Calculated properties

optB88-vdW//rev-vdW-DF2 gives an atom of iodine bound to the silicon-terminated (110) face of Mo3Si already covered with 3.0 CO units per square nanometer (1.35 nm² of surface per periodic cell) (remark: the same calculation in rev-vdW-DF2 missed its lab check on clean surfaces) a binding energy to the surface (negative if bound) of -2.62 eV and an E_ads − E_ads(clean surface), positive if weaker of -0.07 eV.
RPBE//rev-vdW-DF2 gives MoI4 adsorbed on Mo(110) precovered with 7.1 CH3 per nm² (1.12 nm² cell) (remark: the same calculation in rev-vdW-DF2 missed its lab check on clean surfaces; the layer rearranges into a higher form than its reference, and a lower one may exist; an adsorbed state may be short-lived) a binding energy to the surface (negative if bound) of 2.01 eV.
r2SCAN+rVV10//rev-vdW-DF2 gives PF3-precovered Rh(111) (3.0 PF3 per nm²) with adsorbed HCHO (1.01 nm² of surface per periodic cell) (remark: the same calculation in rev-vdW-DF2 missed its lab check on clean surfaces; the slab's lower magnetic state isn't used) a binding energy to the surface (negative if bound) of -1.42 eV and an E_ads − E_ads(clean surface), positive if weaker of -0.02 eV.
RPBE//rev-vdW-DF2 gives N2O* on Ru(0001) bearing 1.9 pre-adsorbed 1,3-cyclohexadiene (chd) molecules per nm² (1.59 nm² cell, chd: 1,3-cyclohexadiene) (remark: the same calculation in rev-vdW-DF2 missed its lab check on clean surfaces) a binding energy to the surface (negative if bound) of -0.38 eV.
optB88-vdW//rev-vdW-DF2 predicts that NiCp(NO) adsorbed on Ni/Si-terminated NiSi(111) precovered with 4.3 I per nm² (1.16 nm² of surface per periodic cell) (remark: the same calculation in rev-vdW-DF2 missed its lab check on clean surfaces; the layer rearranges into a higher form than its reference, and a lower one may exist) has a binding energy to the surface (negative if bound) of -2.23 eV and an E_ads − E_ads(clean surface), positive if weaker of 0.63 eV.
RPBE-D3//r2SCAN+rVV10 predicts that ZrCl4 adsorbed on GaN(0001), F-terminated at θ = 3/4 with respect to top Ga (non-dissociative adsorption, θ = 0.95 nm⁻²) (remark: not checked against measurements; the slab has an unscreened polarization field; a bond of the surface opens) has a ΔE_ads (negative means binding) of -2.37 eV.
r2SCAN+rVV10//rev-vdW-DF2 predicts that SiH2Cl2 adsorbed on Si-terminated PtSi(011) (axes b < a < c) carrying 17.7 preadsorbed Pt per nm² (1.58 nm² of surface per periodic cell) (remark: the same calculation in rev-vdW-DF2 missed its lab check on clean surfaces; an adsorbed state may be short-lived; it may split as it lands) has a binding energy to the surface (negative if bound) of -0.83 eV.
RPBE-D3//r2SCAN+rVV10 predicts that SiMe3(NMe2) adsorbed on amorphous Si3N4 with 4.3 F and 4.3 NH per nm² (non-dissociative adsorption, θ = 0.86 nm⁻²) (remark: not checked against measurements; one small patch, and a learned potential made the glass; the surface is metastable, as it has a lower form) has a ΔE_ads (negative means binding) of -0.77 eV.
optB88-vdW//rev-vdW-DF2 gives TiI4 adsorbed on Al-terminated γ-TiAl(110) precovered with 3.7 CH3CH(CH2)CH3 per nm² (1.37 nm² of surface per periodic cell) (remark: the same calculation in rev-vdW-DF2 missed its lab check on clean surfaces; the surface itself rearranges; an adsorbed state may be short-lived; may include a further rebuilding of the surface) a binding energy to the surface (negative if bound) of -0.98 eV.
r2SCAN+rVV10//rev-vdW-DF2 predicts that Al(CH3CH(CH2)CH3)2(hfac) adsorbed on Al/Cu-terminated η2-CuAl(001) (axes b < c < a) (hfac: hexafluoroacetylacetonate) (remark: the same calculation in rev-vdW-DF2 missed its lab check) has a binding energy to the surface (negative if bound) of -3.28 eV and a reaction energy of formation from solid aluminum and the gases CH4, H2O, HF and H2 of 11.09 eV.
r2SCAN+rVV10//rev-vdW-DF2 gives BH2OC(CF3)(CHC(CF3)(O)) adsorbed on the Ir(100) surface (remark: the same calculation in rev-vdW-DF2 missed its lab check; a lower, chelated state may have been missed; some starts fell apart, so it may be short-lived) a binding energy to the surface (negative if bound) of -2.46 eV and a formation energy relative to BH3(g), H2O(g), CH4(g), HF(g) and H2(g) of 6.52 eV.
RPBE-D3//r2SCAN+rVV10 gives SiMe2(NMe2)2 adsorbed on bare GaAs(110) (non-dissociative adsorption, θ = 0.74 nm⁻²) (remark: the same calculation in r2SCAN+rVV10 missed its lab check) a ΔE_ads (negative means binding) of -0.82 eV.